First-principles data

With r2SCAN, we obtain for the O-site N dopant in a-InGaZnO4 (270 K/ps quench) (at an O site with original Ga–O bonds of 1.90 and 2.04 Å and In–O bonds of 2.12 and 2.30 Å) (remark: a learned potential made the glass; not checked against measurements, and a related check on crystals missed; a single hole may be bound too weakly; one site in one model) a transition level ε(+1/0) measured down from the CBM of 0.23 eV, a transition level ε(0/-1) measured down from the CBM of 0.64 eV, a transition level ε(+1/0) measured from the VBM of 1.24 eV and a transition level ε(0/-1) measured from the VBM of 0.84 eV.